Relaxed structures from a DFT study of these cases:
- C on O's site with added H near the interface of amorphous Al2O3 on β-Ga2O3(-201)
- C on O's site near the interface of amorphous Al2O3 on β-Ga2O3(-201)

They can include metastable forms and reference structures, such as a clean host or a free molecule. Learned potentials proposed many of the starting structures, and made any amorphous part.

A periodic cell (Al48CGa60HO161, charge +4, net moment 1 μB), relaxed in r2SCAN:
271
Lattice="10.5862 0 0 0.3246 10.5813 0 0 0 25.3893" pbc="T T T"
Al 0.547 9.888 0.003
Ga 6.04 8.62 0.137
Ga 3.762 6.61 0.216
Ga 9.981 2.212 0.301
Ga 7.912 0.089 0.38
Ga 1.781 4.198 0.362
O 3.46 4.809 0.797
O 5.517 6.89 0.805
O 1.086 2.633 1.031
O 7.686 9.026 1.02
O 9.671 0.433 1.138
O 6.278 3.975 1.132
O 0.493 5.456 1.053
O 8.456 6.055 1.138
O 4.839 9.902 1.08
O 6.747 1.378 1.224
O 3.953 1.862 1.198
O 8.866 3.332 1.344
O 2.67 7.648 1.251
O 10.544 8.456 1.29
O 1.923 10.391 1.283
Ga 4.407 3.707 2.018
Ga 6.521 5.816 2.011
Ga 3.258 9.23 2.143
Ga 2.15 1.559 2.191
Ga 1.092 7.137 2.195
Ga 8.756 7.977 2.173
Ga 5.13 0.71 2.362
Ga 7.354 2.837 2.43
Ga 9.419 4.905 2.468
Ga 0.31 10.072 2.593
O 4.996 5.228 3.142
O 7.187 7.303 3.148
O 5.567 2.462 3.227
O 2.854 3.152 3.179
O 9.934 6.674 3.225
O 3.383 0.353 3.275
O 7.706 4.562 3.346
O 2.11 5.996 3.386
O 4.336 8.152 3.387
O 1.543 8.795 3.369
O 0.688 1.034 3.46
O 10.556 3.879 3.534
O 9.317 9.411 3.454
O 6.491 10.228 3.53
O 8.351 1.738 3.62
Ga 3.824 6.458 3.885
Ga 1.695 4.319 3.992
Ga 6.037 8.483 3.975
Ga 7.843 0.057 4.148
Ga 10.061 2.214 4.113
Ga 5.378 2.614 4.997
Ga 3.181 0.532 5.113
Ga 9.733 6.879 5.077
Ga 7.531 4.744 5.18
Ga 1.371 8.95 5.193
O 9.23 5.207 5.698
O 0.817 7.288 5.709
O 3.044 9.454 5.733
O 4.872 1.018 5.788
O 6.978 3.074 5.832
O 3.65 6.592 5.806
O 2.029 1.712 5.927
O 1.492 4.49 5.869
O 6.392 5.968 5.895
O 8.592 8.048 5.921
O 5.856 8.696 5.869
O 7.644 0.276 6.015
O 9.847 2.375 5.963
O 10.769 10.15 5.954
O 4.352 3.689 6.135
Ga 0.488 1.103 6.938
Ga 10.225 4.16 6.94
Ga 4.822 5.508 6.911
Ga 1.857 6.243 6.885
Ga 7.062 7.456 6.926
Ga 4.057 8.371 6.9
Ga 6.242 10.371 6.886
Ga 8.156 2 6.963
Ga 2.522 3.265 6.953
Ga 9.235 9.55 6.968
Ga 5.216 2.827 7.716
O 0.827 2.906 7.941
O 3.059 5.05 7.914
O 5.25 7.165 7.937
O 2.504 7.771 7.927
O 4.707 9.905 7.946
O 9.29 0.751 7.985
O 8.68 3.555 7.996
O 0.327 5.644 7.987
O 7.449 9.209 7.967
O 1.511 0.076 8.221
O 6.457 1.526 8.172
O 3.572 2.256 8.245
O 5.811 4.455 8.244
O 8.042 6.4 8.241
O 10.237 8.508 8.229
Ga 3.223 0.516 8.705
Ga 1.36 8.953 8.747
Ga 7.531 4.73 8.825
Ga 9.749 6.824 8.793
Ga 2.844 5.256 9.743
Ga 9.247 0.861 9.831
Ga 0.651 3.115 9.768
Ga 5.099 7.227 9.786
Ga 7.357 9.237 9.818
Ga 6.317 1.649 10.153
O 2.32 3.603 10.348
O 0.299 1.418 10.402
O 6.772 7.624 10.436
O 8.98 9.818 10.423
O 4.507 5.622 10.454
O 3.911 8.425 10.518
O 6.168 10.5 10.537
O 3.198 0.672 10.614
O 8.045 2.086 10.589
O 10.091 4.303 10.562
O 1.71 6.395 10.639
O 1.186 9.15 10.608
O 7.339 4.755 10.738
O 9.549 7.017 10.668
O 5.109 2.862 10.833
Ga 3.337 2.462 11.374
Ga 4.593 9.869 11.481
Ga 1.255 0.304 11.643
Ga 8.667 3.669 11.627
Ga 5.585 4.591 11.617
Ga 10.715 5.819 11.644
Ga 2.352 7.928 11.602
Ga 9.99 8.772 11.687
Ga 7.789 6.691 11.806
O 1.981 1.872 12.578
O 2.822 9.671 12.592
O 10.613 10.349 12.628
O 6.18 6.073 12.7
O 8.401 8.268 12.679
O 9.543 2.547 12.829
O 3.911 4.088 12.783
O 1.109 4.695 12.803
O 8.96 5.423 12.787
O 0.6 7.574 12.753
O 5.669 9.072 12.796
O 3.394 6.97 12.92
O 6.692 3.219 13.131
Ga 8.852 0.826 13.24
Ga 7.388 9.722 13.344
Ga 0.691 2.965 13.351
Ga 2.649 5.404 13.432
Ga 5.129 7.405 13.439
O 5.075 1.668 13.46
H 4.098 3.447 13.488
C 6.085 2.385 13.802
Al 2.678 9.828 14.352
Al 0.412 7.776 14.536
Al 8.92 5.602 14.616
O 4.279 10.198 14.914
O 1.241 0.379 15.09
O 9.039 1.071 15.146
O 6.328 2.182 15.139
O 10.577 6.133 15.08
O 2.018 8.352 15.103
O 0.656 3.018 15.173
O 2.565 5.211 15.236
O 7.027 9.873 15.237
Al 4.619 1.195 15.301
O 7.915 6.934 15.282
O 5.221 7.575 15.277
O 8.465 4.082 15.38
O 9.893 8.903 15.352
O 3.426 2.493 15.514
O 5.464 4.785 15.686
Al 3.799 4.21 16.01
Al 10.58 10.474 16.021
Al 7.49 0.788 16.108
Al 1.708 1.82 16.101
Al 6.368 6.476 16.11
Al 5.405 9.216 16.109
Al 9.608 2.845 16.167
Al 1.103 5.405 16.342
Al 6.894 3.808 16.472
Al 8.505 8.352 16.47
O 5.193 0.478 16.9
Al 2.23 8.439 16.91
O 10.609 1.492 17.035
O 7.932 2.358 17.088
O 10.569 4.273 17.22
O 8.611 10.202 17.247
O 7.192 5.436 17.3
O 1.454 6.886 17.305
O 6.677 8.145 17.309
O 3.847 9.094 17.278
O 0.927 9.572 17.417
O 2.378 1.118 17.637
O 3.045 4.32 17.557
O 9.363 7.262 17.729
Al 3.783 0.154 18.004
O 5.766 3.468 18.062
Al 0.706 0.516 18.437
Al 8.43 5.902 18.408
Al 0.404 7.408 18.734
Al 4.24 4.056 18.753
Al 8.06 0.323 18.906
Al 10.418 4.056 18.947
O 8.638 4.203 19.121
Al 6.726 8.176 19.147
Al 7.137 3.248 19.231
O 9.643 0.782 19.472
O 6.877 1.522 19.499
O 10.748 5.734 19.559
O 4.394 0.286 19.678
O 4.455 5.51 19.689
O 2.196 7.777 19.652
O 5.023 8.229 19.719
O 0.72 2.816 19.785
O 7.601 6.705 19.752
O 7.807 9.442 19.758
O 1.389 0.042 19.969
O 3.756 2.846 19.988
O 10.409 8.528 19.979
Al 3.714 7.05 20.131
Al 5.247 1.766 20.287
Al 2.171 3.008 20.771
O 6.192 3.661 20.776
Al 4.474 9.553 20.822
Al 0.171 1.192 20.935
Al 1.383 9.02 20.859
Al 9.17 9.323 21.049
Al 5.247 5.234 21.309
Al 0.475 5.75 21.31
Al 8.124 6.371 21.436
O 1.858 4.614 21.588
O 9.395 5.134 21.842
O 4.213 6.741 21.833
O 3.013 9.303 21.816
O 1.724 1.78 21.922
O 10.67 10.186 21.874
O 5.494 1.403 21.996
O 1.002 7.255 22.02
O 8.763 7.88 22.041
O 9.607 2.127 22.145
O 6.551 6.147 22.122
O 5.673 9.217 22.062
O 8.249 10.487 22.241
O 4.455 4.219 22.576
Al 6.598 10.548 22.741
Al 5.768 3.014 22.785
Al 9.039 3.637 22.885
Al 5.589 7.557 22.858
Al 2.845 4.708 23.098
Al 9.346 0.589 23.192
O 7.329 3.63 23.454
Al 3.19 9.339 23.602
Al 1.861 1.671 23.662
Al 1.09 7.281 23.754
Al 8.722 8.148 23.802
O 7 7.876 24.029
O 3.162 0.471 24.083
O 2.222 3.364 24.088
O 2.341 6.051 24.175
O 4.372 8.101 24.201
O 0.338 0.97 24.303
O 9.983 6.927 24.276
O 1.605 8.879 24.265
O 5.397 2.369 24.41
O 9.896 4.026 24.401
O 9.495 9.656 24.371
O 6.307 10.435 24.486
O 8.361 1.599 24.613
Al 4.592 0.921 25.12
Al 6.949 2.827 25.153
Al 9.672 5.535 25.306

A periodic cell (Al48CGa60HO161, charge +7), relaxed in r2SCAN:
271
Lattice="10.5862 0 0 0.3246 10.5813 0 0 0 25.3893" pbc="T T T"
Al 0.539 9.901 0.006
Ga 3.757 6.614 0.217
Ga 6.036 8.628 0.154
Ga 9.982 2.219 0.309
Ga 7.91 0.093 0.385
Ga 1.773 4.201 0.375
O 3.452 4.814 0.809
O 5.51 6.898 0.819
O 7.68 9.037 1.045
O 9.668 0.439 1.149
O 1.083 2.64 1.057
O 6.284 3.975 1.14
O 0.482 5.46 1.072
O 4.837 9.902 1.097
O 6.749 1.378 1.239
O 3.953 1.864 1.209
O 8.448 6.059 1.155
O 2.671 7.645 1.265
O 10.538 8.46 1.302
O 1.923 10.396 1.294
O 8.886 3.331 1.378
Ga 4.41 3.708 2.013
Ga 6.526 5.817 2.003
Ga 3.259 9.231 2.139
Ga 2.156 1.558 2.195
Ga 1.09 7.133 2.19
Ga 8.758 7.977 2.176
Ga 5.14 0.711 2.356
Ga 7.361 2.837 2.429
Ga 9.428 4.902 2.472
Ga 0.313 10.071 2.594
O 5.005 5.224 3.149
O 5.576 2.46 3.232
O 2.869 3.145 3.198
O 9.935 6.673 3.236
O 7.193 7.299 3.165
O 3.397 0.356 3.29
O 7.713 4.552 3.362
O 2.103 6.003 3.408
O 4.328 8.163 3.41
O 1.548 8.795 3.375
O 0.696 1.025 3.482
O 9.326 9.409 3.482
O 10.554 3.891 3.569
O 6.482 10.242 3.565
O 8.34 1.751 3.659
Ga 3.827 6.456 3.857
Ga 1.703 4.314 3.979
Ga 6.04 8.485 3.953
Ga 7.847 0.059 4.142
Ga 10.065 2.212 4.094
Ga 5.392 2.602 4.987
Ga 3.205 0.521 5.112
Ga 9.743 6.874 5.072
Ga 7.546 4.727 5.179
Ga 1.384 8.946 5.183
O 9.231 5.212 5.731
O 0.815 7.298 5.741
O 4.888 1.03 5.843
O 3.663 6.582 5.804
O 3.047 9.459 5.765
O 2.065 1.697 5.947
O 6.967 3.066 5.887
O 1.506 4.474 5.872
O 6.409 5.943 5.91
O 8.61 8.038 5.949
O 5.871 8.683 5.871
O 7.655 0.273 6.034
O 9.87 2.364 5.965
O 10.796 10.136 5.989
O 4.365 3.675 6.128
Ga 0.521 1.097 6.926
Ga 8.192 1.988 6.949
Ga 2.554 3.251 6.946
Ga 10.264 4.142 6.909
Ga 4.835 5.484 6.893
Ga 1.886 6.225 6.851
Ga 7.071 7.443 6.909
Ga 4.08 8.347 6.872
Ga 6.26 10.341 6.878
Ga 9.247 9.548 6.964
Ga 5.251 2.796 7.677
O 0.857 2.89 7.938
O 3.078 5.03 7.901
O 5.267 7.146 7.924
O 2.542 7.743 7.936
O 9.307 0.749 7.997
O 8.715 3.53 8.009
O 0.36 5.619 7.985
O 7.462 9.212 7.992
O 4.742 9.875 7.968
O 6.478 1.525 8.242
O 8.044 6.399 8.242
O 1.533 0.086 8.252
O 3.61 2.252 8.265
O 5.808 4.43 8.251
O 10.241 8.52 8.252
Ga 3.264 0.505 8.681
Ga 9.769 6.81 8.716
Ga 1.387 8.942 8.68
Ga 7.539 4.715 8.752
Ga 0.678 3.107 9.746
Ga 2.85 5.243 9.71
Ga 5.105 7.23 9.75
Ga 9.274 0.857 9.824
Ga 7.367 9.242 9.833
Ga 6.343 1.637 10.169
O 0.313 1.423 10.427
O 2.335 3.603 10.366
O 4.499 5.637 10.442
O 6.772 7.623 10.426
O 10.113 4.286 10.544
O 8.98 9.84 10.463
O 3.238 0.647 10.618
O 1.721 6.398 10.594
O 9.56 6.999 10.609
O 3.966 8.421 10.557
O 1.225 9.14 10.563
O 6.206 10.495 10.629
O 8.072 2.046 10.654
O 7.351 4.754 10.689
O 5.133 2.863 10.812
Ga 3.379 2.45 11.353
Ga 1.398 0.282 11.508
Ga 5.581 4.585 11.548
Ga 8.678 3.658 11.587
Ga 10.739 5.816 11.577
Ga 2.373 7.915 11.556
Ga 10.041 8.721 11.572
Ga 4.685 9.812 11.569
Ga 7.8 6.603 11.669
O 2.033 1.864 12.568
O 8.48 8.192 12.608
O 2.872 9.661 12.573
O 10.709 10.276 12.555
O 8.95 5.392 12.721
O 6.189 6.004 12.682
O 0.597 7.578 12.717
O 9.681 2.639 12.818
O 3.934 4.093 12.782
O 1.128 4.751 12.779
O 3.331 6.95 12.914
O 5.722 8.873 12.882
O 6.782 3.024 13.048
Ga 0.838 3.049 13.336
Ga 9.486 0.954 13.378
O 5.023 1.627 13.371
Ga 2.659 5.385 13.45
Ga 5.037 7.254 13.436
H 4.142 3.451 13.479
C 6.082 2.273 13.721
Ga 7.354 8.712 13.891
Al 2.61 9.847 14.321
Al 8.872 5.622 14.529
Al 0.366 7.791 14.508
O 4.204 10.213 14.905
O 1.109 0.409 14.997
O 8.9 0.912 15.039
O 7.765 7.053 15.05
O 6.271 2.088 15.066
O 0.621 3.048 15.149
O 10.505 6.159 15.06
O 1.954 8.386 15.095
O 2.532 5.22 15.247
Al 4.559 1.208 15.253
O 8.444 4.134 15.34
O 5.163 7.582 15.281
O 6.98 9.841 15.262
O 9.803 8.884 15.36
O 3.378 2.512 15.467
O 5.448 4.805 15.705
Al 3.774 4.214 16.023
Al 7.392 0.825 16.092
Al 1.649 1.826 16.064
Al 6.322 6.515 16.125
Al 5.293 9.239 16.127
Al 10.495 10.464 16.072
Al 9.601 2.989 16.227
Al 1.057 5.456 16.331
Al 6.896 3.873 16.512
Al 8.514 8.456 16.668
O 5.158 0.492 16.867
Al 2.178 8.469 16.913
O 10.535 1.517 16.972
O 7.924 2.382 16.975
O 10.549 4.309 17.227
O 7.289 5.524 17.209
O 8.601 10.267 17.245
O 1.416 6.914 17.299
O 6.681 8.151 17.318
O 3.798 9.124 17.277
O 0.882 9.62 17.398
O 2.324 1.132 17.585
O 3.058 4.315 17.573
O 9.363 7.295 17.756
Al 3.736 0.192 18.013
O 5.829 3.584 18.09
Al 0.666 0.572 18.441
Al 8.439 5.931 18.441
Al 4.256 4.092 18.773
Al 0.431 7.411 18.794
Al 8.041 0.368 18.945
Al 10.414 4.074 18.973
O 8.624 4.212 19.094
Al 6.689 8.184 19.192
Al 7.113 3.313 19.34
O 9.634 0.841 19.452
O 6.849 1.572 19.482
O 10.716 5.748 19.575
O 2.163 7.789 19.641
O 4.373 0.297 19.669
O 4.439 5.539 19.712
O 4.984 8.251 19.714
O 7.796 9.46 19.741
O 0.738 2.823 19.754
O 7.574 6.707 19.767
O 1.375 0.061 19.947
O 3.764 2.856 19.976
O 10.389 8.558 19.98
Al 3.681 7.071 20.157
Al 5.219 1.761 20.305
Al 2.175 3.024 20.772
O 6.179 3.702 20.83
Al 4.454 9.573 20.836
Al 1.361 9.052 20.874
Al 0.167 1.212 20.95
Al 9.154 9.327 21.073
Al 5.211 5.27 21.349
Al 0.448 5.755 21.341
Al 8.098 6.378 21.47
O 1.837 4.622 21.589
O 9.368 5.135 21.845
O 4.188 6.773 21.85
O 2.99 9.32 21.816
O 1.719 1.792 21.916
O 10.66 10.205 21.868
O 5.484 1.416 22.002
O 0.984 7.268 22.023
O 9.597 2.142 22.143
O 6.524 6.173 22.146
O 8.748 7.888 22.053
O 5.665 9.233 22.059
O 8.238 10.505 22.233
O 4.422 4.23 22.588
Al 5.746 3.034 22.798
Al 6.59 10.56 22.756
Al 9.023 3.641 22.906
Al 5.573 7.583 22.881
Al 2.814 4.712 23.115
Al 9.332 0.606 23.202
O 7.313 3.641 23.465
Al 3.175 9.348 23.611
Al 1.851 1.679 23.663
Al 1.078 7.291 23.762
Al 8.712 8.155 23.821
O 6.989 7.897 24.042
O 3.15 0.479 24.084
O 2.197 3.369 24.098
O 2.324 6.059 24.187
O 4.359 8.115 24.214
O 0.327 0.981 24.307
O 9.972 6.933 24.284
O 1.591 8.89 24.271
O 5.379 2.38 24.418
O 9.885 4.031 24.417
O 9.482 9.669 24.375
O 6.299 10.447 24.499
O 8.353 1.612 24.622
Al 4.577 0.93 25.119
Al 6.935 2.831 25.151
Al 9.663 5.542 25.316

A periodic cell (Al48CGa60HO161, charge +7), relaxed in HSE06:
271
Lattice="10.5862 0 0 0.3246 10.5813 0 0 0 25.3893" pbc="T T T"
Al 0.524 9.925 0.01
Ga 3.745 6.646 0.221
Ga 6.029 8.665 0.176
Ga 9.972 2.25 0.313
Ga 7.907 0.129 0.395
Ga 1.761 4.233 0.361
O 3.441 4.844 0.79
O 5.5 6.933 0.819
O 1.08 2.667 1.038
O 7.678 9.073 1.046
O 9.664 0.47 1.145
O 6.279 4.005 1.14
O 0.473 5.489 1.07
O 4.827 9.934 1.105
O 6.746 1.418 1.237
O 3.949 1.893 1.208
O 8.443 6.086 1.164
O 2.666 7.676 1.273
O 10.531 8.494 1.309
O 1.915 10.425 1.295
O 8.89 3.366 1.388
Ga 4.402 3.75 2.005
Ga 6.521 5.858 1.999
Ga 3.25 9.267 2.141
Ga 2.149 1.596 2.191
Ga 1.084 7.169 2.189
Ga 8.756 8.02 2.186
Ga 5.13 0.754 2.353
Ga 7.358 2.881 2.425
Ga 9.423 4.94 2.476
Ga 0.314 10.109 2.592
O 4.996 5.268 3.132
O 5.573 2.502 3.229
O 2.859 3.192 3.172
O 9.935 6.713 3.237
O 7.185 7.344 3.155
O 3.394 0.399 3.291
O 7.711 4.592 3.366
O 2.105 6.043 3.409
O 4.328 8.2 3.409
O 1.545 8.836 3.373
O 0.687 1.07 3.465
O 9.321 9.461 3.47
O 10.557 3.931 3.566
O 6.484 10.285 3.555
O 8.339 1.797 3.66
Ga 3.827 6.497 3.856
Ga 6.038 8.532 3.945
Ga 1.704 4.354 3.973
Ga 7.845 0.106 4.136
Ga 10.066 2.255 4.09
Ga 5.418 2.638 4.984
Ga 3.232 0.552 5.116
Ga 9.773 6.903 5.076
Ga 7.568 4.766 5.183
Ga 1.407 8.981 5.181
O 9.256 5.244 5.722
O 0.844 7.333 5.732
O 4.913 1.068 5.832
O 3.682 6.619 5.808
O 3.07 9.489 5.753
O 2.093 1.726 5.947
O 6.987 3.107 5.882
O 1.532 4.504 5.867
O 6.437 5.973 5.937
O 8.645 8.074 5.942
O 5.893 8.724 5.862
O 7.677 0.312 6.027
O 9.903 2.397 5.962
O 10.828 10.17 5.989
O 4.392 3.711 6.13
Ga 1.909 6.268 6.849
Ga 0.556 1.126 6.925
Ga 8.222 2.025 6.937
Ga 2.582 3.281 6.939
Ga 10.297 4.179 6.907
Ga 4.851 5.532 6.905
Ga 7.098 7.495 6.896
Ga 4.094 8.396 6.878
Ga 6.279 10.38 6.875
Ga 9.278 9.583 6.953
Ga 5.273 2.833 7.661
O 0.897 2.929 7.939
O 3.091 5.069 7.896
O 5.282 7.206 7.924
O 9.341 0.787 7.98
O 8.738 3.58 7.972
O 0.385 5.669 7.966
O 2.561 7.791 7.952
O 7.491 9.247 7.966
O 4.75 9.926 7.952
O 6.504 1.576 8.222
O 8.081 6.453 8.223
O 1.571 0.124 8.263
O 3.644 2.283 8.265
O 5.821 4.464 8.259
O 10.278 8.563 8.251
Ga 3.296 0.546 8.738
Ga 7.563 4.77 8.689
Ga 9.804 6.856 8.717
Ga 1.413 8.993 8.716
Ga 2.857 5.301 9.698
Ga 5.114 7.358 9.745
Ga 9.325 0.883 9.802
Ga 0.795 3.111 9.753
Ga 7.408 9.269 9.808
Ga 6.39 1.651 10.15
O 0.349 1.458 10.429
O 2.438 3.641 10.387
O 4.51 5.734 10.376
O 6.809 7.654 10.406
O 9.012 9.873 10.436
O 10.235 4.335 10.503
O 6.202 10.507 10.501
O 8.122 2.12 10.559
O 7.407 4.794 10.634
O 1.768 6.452 10.623
O 9.605 7.03 10.605
O 4.021 8.51 10.646
O 1.248 9.189 10.608
O 3.266 0.711 10.661
O 5.255 2.884 10.95
Ga 3.427 2.481 11.44
Ga 5.602 4.692 11.399
Ga 8.789 3.713 11.453
Ga 1.359 0.327 11.61
Ga 0.208 5.87 11.594
Ga 7.851 6.636 11.636
Ga 2.421 7.971 11.601
Ga 10.066 8.788 11.602
Ga 4.758 9.942 11.653
O 2.002 1.904 12.578
O 6.208 5.983 12.636
O 8.513 8.194 12.597
O 2.862 9.687 12.631
O 10.597 10.39 12.574
O 8.978 5.402 12.679
O 0.611 7.613 12.735
O 9.565 2.67 12.806
O 3.999 4.072 12.817
O 1.132 4.725 12.785
O 7.178 0.792 12.886
O 3.339 6.912 12.939
O 5.766 8.831 12.92
O 4.972 1.032 12.973
Ga 9.065 0.971 13.246
Ga 0.737 3.013 13.326
Ga 5.051 7.222 13.434
C 6.114 1.101 13.484
H 4.476 3.653 13.543
Ga 2.668 5.333 13.469
Ga 7.383 8.626 13.903
Al 2.665 9.79 14.379
Al 8.872 5.585 14.49
Al 0.354 7.782 14.521
O 6.149 1.501 14.756
O 10.494 6.141 15.041
O 7.727 6.957 14.972
O 4.268 10.116 14.982
O 1.221 0.369 15.069
O 8.995 0.93 15.065
O 0.609 3 15.141
O 1.949 8.345 15.124
O 8.429 4.106 15.306
O 2.525 5.162 15.271
O 5.149 7.503 15.303
O 9.809 8.881 15.374
O 7.131 9.616 15.414
Al 4.489 1.104 15.492
O 3.405 2.463 15.516
O 5.471 4.704 15.719
Al 10.582 10.455 15.997
Al 7.466 0.74 16.05
Al 1.641 1.811 16.098
Al 9.572 2.908 16.144
Al 3.777 4.175 16.054
Al 6.348 6.475 16.105
Al 5.301 9.118 16.241
Al 1.017 5.432 16.317
Al 6.916 3.906 16.599
Al 8.458 8.548 16.68
O 7.795 2.342 16.839
Al 2.142 8.422 16.937
O 5.122 0.388 16.998
O 10.529 1.498 16.986
O 10.519 4.274 17.198
O 7.321 5.54 17.214
O 1.363 6.877 17.31
O 3.756 9.045 17.333
O 8.563 10.288 17.32
O 6.617 8.105 17.367
O 0.858 9.589 17.408
O 2.313 1.094 17.61
O 3.088 4.285 17.605
O 9.307 7.35 17.758
Al 3.662 0.1 18.096
O 5.855 3.639 18.165
Al 0.608 0.538 18.448
Al 8.456 5.952 18.467
Al 4.265 4.104 18.821
Al 0.37 7.436 18.781
Al 10.381 4.057 18.943
Al 7.991 0.375 18.989
O 8.595 4.187 19.071
Al 6.665 8.165 19.23
Al 7.086 3.347 19.444
O 9.594 0.85 19.473
O 6.814 1.602 19.521
O 10.617 5.759 19.55
O 2.121 7.782 19.647
O 4.316 0.276 19.729
O 0.715 2.838 19.755
O 4.405 5.55 19.758
O 7.559 6.695 19.793
O 4.959 8.248 19.753
O 7.749 9.463 19.779
O 1.337 0.053 19.95
O 3.76 2.859 20.007
O 10.351 8.566 19.993
Al 3.639 7.078 20.185
Al 5.173 1.728 20.325
Al 2.148 3.038 20.771
O 6.177 3.76 20.91
Al 1.322 9.048 20.883
Al 4.425 9.55 20.886
Al 0.14 1.22 20.956
Al 9.126 9.337 21.094
Al 0.403 5.764 21.321
Al 5.182 5.309 21.393
Al 8.071 6.39 21.503
O 1.806 4.644 21.569
O 2.949 9.314 21.833
O 1.692 1.806 21.911
O 9.336 5.142 21.853
O 4.159 6.803 21.877
O 10.632 10.214 21.873
O 5.475 1.439 22.018
O 0.944 7.269 22.018
O 8.722 7.901 22.074
O 5.637 9.258 22.1
O 9.573 2.155 22.151
O 6.495 6.214 22.178
O 8.217 10.518 22.251
O 4.39 4.26 22.611
Al 6.248 0.005 22.779
Al 5.729 3.069 22.8
Al 9 3.65 22.926
Al 5.551 7.614 22.915
Al 2.775 4.738 23.105
Al 9.316 0.623 23.212
O 7.295 3.662 23.485
Al 3.145 9.362 23.628
Al 1.827 1.699 23.659
Al 1.044 7.305 23.757
Al 8.689 8.184 23.838
O 3.127 0.498 24.084
O 2.163 3.392 24.082
O 6.968 7.936 24.061
O 2.285 6.075 24.183
O 4.327 8.132 24.23
O 0.311 0.998 24.304
O 9.943 6.955 24.291
O 1.562 8.9 24.275
O 5.359 2.403 24.416
O 9.867 4.056 24.423
O 9.466 9.694 24.384
O 6.279 10.478 24.514
O 8.345 1.639 24.626
Al 4.556 0.957 25.118
Al 6.911 2.846 25.155
Al 9.648 5.564 25.325
